At the GGA-PBEsol level, Ti_Hf in the TiN(111)–m-HfO2(001)–TiN(111) capacitor stack (2.8 Å from the electrode's outer plane at interface 1, at a site bonded to 6 O, 6.3×10¹³ per cm²) (remark: one site in one model; not checked against measurements) shows a formation energy at the electrode's Fermi level (against hcp Ti and hcp Hf) of 0.92 eV.
According to LAK, V_O defect in a stack of a-SiO2 sandwiched between TiN(001) electrodes, with added O at an areal density of 1.7 nm⁻² (5.8 Å from the electrode's outer plane at interface 1, in the amorphous SiO2, at a site bonded to 2 Si, 8.6×10¹³ per cm²) (remark: one site in one model; not checked against measurements) has a defect formation energy at the electrode Fermi level, referenced to O2 molecules of 5.68 eV, an E(O in the electrode on an inner N site, that N displaced towards or into the interface) − E(O at this site) of 3.49 eV, a scavenging energy for moving this site's O into an existing N vacancy in the electrode (negative = favourable) of 1.16 eV and a ΔE_seg of O from this site to the nearer interface (negative = favourable) of 1.69 eV.
At the GGA-PBEsol level, H_i in an amorphous-HfO2 stack bounded by W(110) electrodes, with 6.2 more O atoms per nm² (3.8 Å inside the electrode from interface 1, 8.8×10¹³ per cm²) (remark: one site in one model; not checked against measurements) shows a defect formation energy at the electrode Fermi level, referenced to H2 molecules of 0.53 eV.
According to r²SCAN, an O vacancy in a stack of amorphous Al2O3 between W(110) electrodes with 6.2 more O per nm² (7.5 Å from the electrode's outer plane at interface 1, in the amorphous Al2O3, at a site bonded to 3 Al, 8.8×10¹³ per cm²) (remark: one site in one model; includes a wider rearrangement of the stack; a lone defect's would differ; not checked against measurements) has a defect formation energy at the electrode Fermi level, referenced to O2 molecules of 5.75 eV, an energy change on transferring O from this site to an interstitial site within the gate metal (negative if favorable) of 6.13 eV and a ΔE_seg of O from this site to the nearer interface (negative = favourable) of 1.34 eV.
At the LAK level, Si occupying one Hf lattice site in an orthorhombic-phase Hf0.5Zr0.5O2 stack with W(001) contacts on both sides (1.0 Å from the electrode's outer plane at interface 1, at a site bonded to 6 O, 7.5×10¹³ per cm²) (remark: one site in one model; the defect moves or rebonds away from this site; includes a wider rearrangement of the stack; far spins add noise; not checked against measurements) shows a defect formation energy at the Fermi level of the electrode, relative to Si and hcp Hf of 1.88 eV.
At the HSE level, O vacancy in monoclinic ZrO2(010) stack with TiN(001) electrodes and 5.5 extra O per nm² (7.1 Å from the electrode's outer plane at interface 1, in the monoclinic ZrO2, at a site bonded to 4 Zr, 9.2×10¹³ per cm²) (remark: one site in one model; includes a wider rearrangement of the stack; a lone defect's would differ; not checked against measurements) shows a defect formation energy at the electrode Fermi level, referenced to O2 molecules of 5.88 eV, an E(O in the electrode on an inner N site, that N displaced towards or into the interface) − E(O at this site) of 4.95 eV, a scavenging energy for moving this site's O into an existing N vacancy in the electrode (negative = favourable) of 1.42 eV and a ΔE_seg of O from this site to the nearer interface (negative = favourable) of 3.94 eV.
At the HSE level, an O vacancy in a stack of amorphous SiO2 sandwiched between W(110) electrodes, with an excess of 1.8 O per nm² (3.9 Å from the electrode's outer plane at interface 1, in the amorphous SiO2, at a site bonded to 2 Si, 8.8×10¹³ per cm²) (remark: one site in one model; not checked against measurements) shows a defect formation energy at the electrode Fermi level, referenced to O2 molecules of 4.80 eV, an energy change on transferring O from this site to an interstitial site within the gate metal (negative if favorable) of 5.66 eV and a ΔE_seg of O from this site to the nearer interface (negative = favourable) of 0.78 eV.
According to GGA-PBEsol, interstitial O in a stack of amorphous Al2O3 between TiN(001) electrodes with 5.2 more O per nm² (1.7 Å from the electrode's outer plane at interface 1, 8.6×10¹³ per cm²) (remark: one site in one model; the defect moves or rebonds away from this site; includes another atom's leaving its site; includes a wider rearrangement of the stack; not checked against measurements) has a defect formation energy at the electrode Fermi level, referenced to O2 molecules of -1.60 eV.
At the HSE level, an O vacancy in a stack of amorphous HfO2 between Pt(111) electrodes (3.5 Å from the electrode's outer plane at interface 1, in the amorphous HfO2, at a site bonded to 3 Hf, 9.9×10¹³ per cm²) (remark: one site in one model; includes another atom's leaving its site; run without spin; not checked against measurements) shows a defect formation energy at the electrode Fermi level, referenced to O2 molecules of 1.35 eV and an energy change on transferring O from this site to an interstitial site within the gate metal (negative if favorable) of 2.30 eV.
At the LAK level, C substituting for O in an orthorhombic Hf0.5Zr0.5O2 stack between TiN(111) electrodes with 5.6 nm⁻² excess O (1.4 Å from the electrode's outer plane at interface 2, at a site bonded to 3 Ti + 1 Zr, 6.3×10¹³ per cm²) (remark: one site in one model; not checked against measurements) shows an energy of formation with respect to graphite and isolated O2 molecules, with the Fermi level set by the electrode of 4.39 eV.
According to GGA-PBEsol, interstitial H in a stack of amorphous Al2O3 between Mo(110) electrodes (1.3 Å from the electrode's outer plane at interface 1, 8.9×10¹³ per cm²) (remark: one site in one model; not checked against measurements) has a defect formation energy at the electrode Fermi level, referenced to H2 molecules of -0.71 eV.
According to GGA-PBEsol, interstitial F in a stack of monoclinic HfO2(001) between Ti3AlC(001) electrodes (2.0 Å from the electrode's outer plane at interface 1, 7.5×10¹³ per cm²) (remark: one site in one model; not checked against measurements) has a defect formation energy at the electrode Fermi level, referenced to F2 molecules of -4.80 eV.
According to LAK, Al on Hf's site in a stack of monoclinic HfO2(001) between TaC(001) electrodes (8.7 Å from the electrode's outer plane at interface 1, in the monoclinic HfO2, at a site bonded to 7 O, 7.5×10¹³ per cm²) (remark: one site in one model; not checked against measurements) has a formation enthalpy at the electrode's Fermi energy, relative to fcc Al and hcp Hf metals of 1.44 eV.
At the r²SCAN level, an O vacancy in a stack of amorphous SiO2 between TaN(001) electrodes with 4.0 more O per nm² (9.9 Å from the electrode's outer plane at interface 2, in the amorphous SiO2, at a site bonded to 2 Si, 8.0×10¹³ per cm²) (remark: one site in one model; not checked against measurements) shows a defect formation energy at the electrode Fermi level, referenced to O2 molecules of 5.72 eV and a ΔE_seg of O from this site to the nearer interface (negative = favourable) of 1.98 eV.
According to r²SCAN, Cl on O's site in a stack of amorphous HfO2 between TaN(001) electrodes with 4.8 more O per nm² (2.0 Å from the electrode's outer plane at interface 1, at a site bonded to 2 Hf + 1 Ta, 8.0×10¹³ per cm²) (remark: one site in one model; includes a wider rearrangement of the stack; not checked against measurements) has an E_f(E_F,electrode) relative to molecular Cl2 and molecular O2 of 3.43 eV.
At the r²SCAN level, Mo on Si's site in a stack of amorphous SiO2 between Mo(110) electrodes with 1.8 more O per nm² (2.4 Å from the electrode's outer plane at interface 1, at a site bonded to 4 O, 8.9×10¹³ per cm²) (remark: one site in one model; includes another atom's leaving its site; includes a wider rearrangement of the stack; not checked against measurements) shows a formation energy at the electrode's Fermi level (against bcc Mo and Si) of 2.22 eV.
According to GGA-PBEsol, the Ti_Hf defect in a Mo(110)/monoclinic HfO2(010)/Mo(110) capacitor (O excess of 5.6 nm⁻²) (3.2 Å from the electrode's outer plane at interface 1, in the monoclinic HfO2, at a site bonded to 7 O, 9.4×10¹³ per cm²) (remark: one site in one model; not checked against measurements) has a formation energy at the electrode's Fermi level (against hcp Ti and hcp Hf) of 1.28 eV.
According to r²SCAN, interstitial fluorine in a stack of amorphous HfO2 sandwiched between Ru(0001) electrodes (2.1 Å from the electrode's outer plane at interface 1, 10.5×10¹³ per cm²) (remark: one site in one model; includes a wider rearrangement of the stack; not checked against measurements) has a defect formation energy at the electrode Fermi level, referenced to F2 molecules of -4.66 eV.
According to HSE, V_O in Ru(0001)/a-Al2O3/Ru(0001) (2.2 Å from the electrode's outer plane at interface 2, at a site bonded to 2 Al + 1 Ru, 10.5×10¹³ per cm²) (remark: one site in one model; run without spin; not checked against measurements) has a defect formation energy at the electrode Fermi level, referenced to O2 molecules of 3.87 eV, an energy change on transferring O from this site to an interstitial site within the gate metal (negative if favorable) of 4.96 eV and a ΔE_seg of O from this site to the nearer interface (negative = favourable) of 0.88 eV.
At the LAK level, N on O's site in a stack of amorphous HfO2 and amorphous SiO2 between TiN(001) electrodes with 1.7 more O per nm² (10.5 Å from the electrode's outer plane at interface 1 (with the amorphous HfO2) and 1.7 Å from the boundary between the oxides, in the amorphous HfO2, at a site bonded to 3 Hf, 8.6×10¹³ per cm²) (remark: one site in one model; includes a wider rearrangement of the stack; not checked against measurements) shows an E_f(E_F,electrode) relative to molecular N2 and molecular O2 of 2.39 eV.
At the r²SCAN level, H_i in an amorphous-SiO2 stack bounded by Ru(0001) electrodes, with 1.1 more O atoms per nm² (1.1 Å from the electrode's outer plane at interface 1, 10.5×10¹³ per cm²) (remark: one site in one model; only one void was searched; not checked against measurements) shows a defect formation energy at the electrode Fermi level, referenced to H2 molecules of -0.66 eV.